Fe2Si8As3P5 (space group P1), P1 order with 53% unlike pairs
functional: HSEsol
remark: doubtful: it includes the strain energy of another functional's geometry
energy relative to the P1 ordering with 58% unlike pairs: -5.450 meV/atom

rhombohedral ordered RhAl0.625Ga0.375 (space group R3)
functional: HSE06
remark: doubtful: it includes the strain energy of another functional's geometry
energy relative to the P1 ordering with 58% unlike pairs: -0.862 meV/atom